Simulation summary

Cs2Al2P2S (space group C2/m, monoclinic), (010)-oriented surface, d_slab = 9.9 Å by DFT-r2SCAN => ionisation energy 3.8 eV
NaLuO2 (space group R-3m, rhombohedral), (10-10)-oriented surface, d_slab = 3.8 Å by DFT-PBEsol => ionisation energy 3.3 eV
CsAcS2 (space group R3m, rhombohedral), (11-20)-oriented surface, d_slab = 4.4 Å by DFT-PBEsol => ionisation energy 4.4 eV
YAgSSe (space group P21, monoclinic), (001)-oriented surface, d_slab = 13.0 Å by DFT-r2SCAN => ionisation energy 6.3 eV
Li2AcBS4 (space group I-42m, tetragonal), (100)-oriented surface, d_slab = 12.6 Å by DFT-HSE06 => ionisation energy 6.6 eV
CoI3 (space group C2/m), sheet, 3 layers by MGGAC => ionisation energy 6.1 eV
ordered Sn0.5Ge0.5Te (space group Cm, monoclinic), (010)-oriented surface, d_slab = 10.7 Å by DFT-PBEsol => ionisation energy 4.6 eV
CrSbSe (space group P213, cubic), (001)-oriented surface, d_slab = 12.6 Å by DFT-PBEsol => ionisation energy 4.8 eV